Calculated properties

[LAK on r²SCAN geometries] amorphous indium-gallium oxide (2:1 In:Ga), O atom (bonded to 3 In; 3.01 Å from the defect) at an O vacancy with one H 2.6 Å away (charge -1; as H on metal; the missing O was bonded to 3 In and 1 Ga; the metals nearest to the vacant site are In at 1.7 Å, Ga at 2.2 Å, In at 2.2 Å, Ga at 2.5 Å and Ga at 3.5 Å) (remark: such values missed their lab check; a learned potential made the glass; metals trap two of the electrons, and in HSE06 such forms are almost never as stable as charge +1): ¹⁷O NMR quadrupolar coupling parameter C_Q = 3.29 MHz
[r2SCAN meta-GGA] Si-doped AlSb (F-43m, 5.4×10²⁰ cm⁻³, 3.12% of Al sites substituted), periodic array of neutral dopants, at the undoped r2SCAN+rVV10 lattice, no spin-orbit coupling (remark: not checked against measurements): theoretical band gap of the pristine host = 1.469 eV
[r2SCAN meta-GGA] amorphous In-Ga-Zn oxide (In:Ga:Zn = 3:2:1), 12 O atoms (those within 4 Å of the defect) at an O vacancy holding one H (charge +1; as H on metal; the missing O was bonded to 1 In, 1 Ga and 1 Zn; nearest metals Ga at 1.8 Å, Zn at 1.9 Å, In at 2.3 Å, Ga at 3.2 Å and Ga at 3.5 Å) (remark: not checked against measurements; a learned potential made the glass; without the cell's charged background, about 0.2 eV higher per unit of positive charge): average initial-state O 1s core-level binding energy shift relative to the same atoms in the defect-free structure = 0.14 eV
[r²SCAN+rVV10] In₂O₃ (monolayer, structure type α-In₂Se₃), relaxed from a polar start, fourfold metal below and sixfold above (remark: not checked against measurements; the polar form has no barrier to reversal; another form is lower than the polar one): E_VBM(K) − E_vac (top side) = -8.296 eV, vacuum-aligned CBM at the Gamma point (top-side vacuum reference) = -7.655 eV
[RPBE//rev-vdW-DF2] adsorbed Al(CH₃)₂Cl → adsorbed Al(CH₃)₂ + adsorbed Cl on Al/Sc-terminated Al₃Sc(111) bearing 2.5 Me-amd ligands per nm², 2.03 nm² cell, Me-amd: N,N'-dimethylacetamidinate (remark: the reactant is unbound in this method, so this means little): ETS − EIS, with the adsorbed reactant as initial state = 0.54 eV
[HSE06 on r²SCAN geometries] amorphous In-Ga-Zn oxide (In:Ga:Zn = 5:1:3), O atom (bonded to 4 In; 3.46 Å from the defect) at an O vacancy holding one H (charge -1; as H on metal; the missing O was bonded to 2 In, 1 Ga and 1 Zn; nearest metals Ga at 1.8 Å, In at 2.1 Å, In at 2.2 Å, Zn at 2.2 Å and In at 3.5 Å) (remark: such values missed their lab check; a learned potential made the glass; it may ionize in a larger cell; metals trap two of the electrons, and in HSE06 such forms are almost never as stable as charge +1): ¹⁷O NMR quadrupolar coupling parameter C_Q = -2.23 MHz
[BEEF-vdW on rev-vdW-DF2 geometries] hexagonal 4H-SiC(0001) with one OH per top-layer Si, ordered monolayer of the silanetriol C6H8O3Si (O-H* + R-Si(OH)3 → O-Si(OH)2R* + H2O, R = phenyl), 4.88 molecules per nm², 2 per cell (remark: this kind of calculation missed its lab check; on the hexagonally stacked one of this polytype's two terraces; such changes were mostly too negative; the silanes aren't cross-linked; the uncoated slab has two close forms, which differ in work function): ΔWF upon coating (vacuum-level offset, band bending not included) = -0.14 eV
[r2SCAN meta-GGA] P vacancy near the interface of coherently strained In₀.₅Ga₀.₅P on GaAs(001), 0.7 Å into the In0.5Ga0.5P from interface 1, at a site bonded to 3 Ga + 1 In (remark: one site in one model; the same calculation in HSE06 missed its lab check): defect effective U parameter centered on charge state +2 = -0.31 eV, defect effective U parameter centered on charge state +1 = 1.03 eV
[BEEF-vdW on rev-vdW-DF2 geometries] bare Au(111), ordered monolayer of the sulfonic acid C12H26O3S (R-SO3H → RSO3* + ½ H2, R = dodecyl) (remark: this kind of calculation missed its lab check; without the herringbone reconstruction): packing density with the lowest energy per molecule among 3.43, 3.92 and 4.58 = 3.43 molecules/nm²
[ωB97M-V//r²SCAN+rVV10] AlMe2(OiPr) adsorbed on bare β-Si3N4(0001), coverage 0.67 per nm², intact (remark: not checked against measurements; counts from the monomer, though the vapour can be largely dimers; the surface is metastable, as it has a lower form; at best metastable, as a reacted form is lower in r2SCAN+rVV10): adsorbate binding energy Eb (more negative = stronger binding) = -5.51 eV
[HSE06 on r²SCAN geometries] amorphous In-Ga-Zn oxide (In:Ga:Zn = 2:3:1), O atom (bonded to 1 In and 2 Ga; 1.66 Å from the defect) at an O vacancy with one H 5.5 Å away (charge +1; as H on metal; the missing O was bonded to 1 In and 2 Ga; the metals nearest to the vacant site are Ga at 1.8 Å, Ga at 2.1 Å, In at 2.3 Å, Ga at 2.8 Å and Ga at 3.3 Å) (remark: such values missed their lab check; a learned potential made the glass): ¹⁷O NMR quadrupolar coupling parameter C_Q = 5.77 MHz
[r²SCAN+rVV10] Si(110) slab with H atoms on the remaining surface sites, band of the symmetric B-Cl stretch of Cl bonded to B (mixed with the motion of the slab's own bonds; Si-B stretch of B bonded to two Cl and Si; the lower in wavenumber of 2 such; one mode per cell) at the reacting site after the step BCl3(g) → BCl2* + Cl* (at two bonded surface atoms (bare Si and bare Si)), 1.3 nm² cell (remark: the product may have lower forms): average length of the stretching bonds = 1.747 Å, Cartesian spring constant between the bonded atoms along the internuclear axis = 17.3 eV/Å²
[rev-vdW-DF2] bilayer of GaSe-type GaInS2 (S-Ga-In-S from the bottom) in AbbA CbbC stacking, sites lettered from the bottom, anions in capitals (remark: not checked against measurements): energy referenced to the AbbA BaaB stacking configuration = -1.61 meV per unit cell, interlayer distance between facing atomic planes = 3.002 Å, potential step ΔV (upper minus lower vacuum) = -645.3 mV, interlayer C-mode frequency (rigid-layer approximation) = 15.8 cm⁻¹, rigid-layer LBM frequency = 26.6 cm⁻¹
[RPBE on r²SCAN geometries] Ta2AlC in P63/mmc, Ni migration by the interstitial mechanism (remark: not checked against measurements): in-plane migration barrier, (001) plane = 0.88 eV, upper-bound activation energy for migration in three dimensions = 7.00 eV, dissolution energy of Ni at the rate-limiting saddle point (reference: bulk nickel) = 0.94 eV
[r²SCAN-D4//ωB97X-D3(BJ)] exchange reaction TaH₃Br₂(g) + AlH₃(g) → TaH₄Br(g) + AlH₂Br(g) (remark: not checked against measurements): ΔH of reaction at 298 K = 46.5 kJ mol⁻¹
[r²SCAN ΔSCF on r²SCAN+rVV10 geometries] bare MgO(100) surface, Si atom (in a molecule with no bond to the surface; bonded to N and 3 C; one of 2 alike) of intact adsorbed SiMe3(NHSiMe3), coverage 0.71 per nm² (remark: not checked against measurements): Si 2p3/2 core-level shift relative to Si bonded to N and 3 C in gas-phase SiMe3(NHSiMe3) = -0.46 eV, initial-state part of the Si 2p3/2 shift (relative to Si bonded to N and 3 C in gaseous SiMe3(NHSiMe3)) = 0.30 eV, final-state (screening) part of the Si 2p3/2 shift (relative to Si bonded to N and 3 C in gaseous SiMe3(NHSiMe3)) = -0.76 eV